First-principles data

DFT-r2SCAN run on NaBi (I41/amd) finished: magnetic moment = 0.00 μB/atom
DFT-r2SCAN run on LiGdPd2S4 (P42/mmc) finished: magnetic moment = 0.00 μB/atom
r²SCAN+D4 run on (C2H6O)2(Cl2) (C2/m) finished: magnetic moment = 0.00 μB/atom
DFT-r2SCAN run on Ca2SiS4 (Ama2) finished: magnetic moment = 0.00 μB/atom
DFT-r2SCAN run on AgMnVO4 (Pc) finished: magnetic moment = 0.00 μB/atom
r²SCAN+rVV10 run on SbAs (P213) finished: magnetic moment = 0.00 μB/atom
DFT-HSE06 run on Sr3CdTa8O24 (P2) finished: magnetic moment = 0.00 μB/atom
DFT-PBE run on NiHfTe (P4/nmm) finished: magnetic moment = 0.00 μB/atom
DFT-r2SCAN run on EuPtAl2 (Cmcm) finished: magnetic moment = 0.00 μB/atom
DFT-PBE run on SiTe (R3m) finished: magnetic moment = 0.00 μB/atom
r²SCAN+U run on YFeWO6 (Pna21) finished: magnetic moment = 0.00 μB/atom
DFT-r2SCAN run on wurtzite-stannite Cu2ZnGeS4 finished: magnetic moment = 0.00 μB/atom
DFT-r2SCAN run on TlAuSe2 (Pmmm) finished: magnetic moment = 0.00 μB/atom
DFT-r2SCAN run on Cu2B2S3 (C2/m) finished: magnetic moment = 0.00 μB/atom
DFT-r2SCAN run on BaSm2PtO5 (P4/mbm) (remark: 4f moments left out) finished: magnetic moment = 0.00 μB/atom
DFT-r2SCAN run on Sc5OsSn3 (P63/mcm) finished: magnetic moment = 0.00 μB/atom
DFT-PBE run on Cs2BeF4 (Fd-3m) finished: magnetic moment = 0.00 μB/atom
HSEsol run on BaY2Se4 (C2/m) finished: magnetic moment = 0.00 μB/atom
DFT-r2SCAN run on Gd3WO6Cl3 (P63/m) (remark: the magnetic order is undecided) finished: magnetic moment = 1.62 μB/atom
r²SCAN+rVV10 run on LaPd5Au2 (P4/mmm) finished: magnetic moment = 0.00 μB/atom
r²SCAN+rVV10 run on LiTiTe2 (R3m) (remark: the magnetic order is undecided) finished: magnetic moment = 0.25 μB/atom
DFT-r2SCAN run on Ti3Co3BP2 (P-62m) finished: magnetic moment = 0.00 μB/atom
DFT-r2SCAN run on ScBeC2 (P4/nmm) finished: magnetic moment = 0.00 μB/atom
DFT-r2SCAN run on TiMoBe4 (P-3m1) finished: magnetic moment = 0.00 μB/atom
DFT-r2SCAN run on CaPd2Al3 (P6/mmm) finished: magnetic moment = 0.00 μB/atom
r²SCAN+U run on NiFeO(AsO4) (P-1) finished: magnetic moment = 0.38 μB/atom
DFT-PBE run on Rb3BiF6 (Fm-3m) finished: magnetic moment = 0.00 μB/atom
DFT-r2SCAN run on LuAg2Al (Fm-3m) finished: magnetic moment = 0.00 μB/atom
r²SCAN+rVV10 run on TlCuTiTe3 (P21/m) finished: magnetic moment = 0.00 μB/atom
DFT-r2SCAN run on Ti3Pt4As4 (P-43m) finished: magnetic moment = 0.00 μB/atom
DFT-r2SCAN run on Li2La3O(BO3)3 (Cm) finished: magnetic moment = 0.00 μB/atom
r²SCAN+U run on K2NiPdF6 (C2/m) (remark: the magnetic order is undecided) finished: magnetic moment = 0.10 μB/atom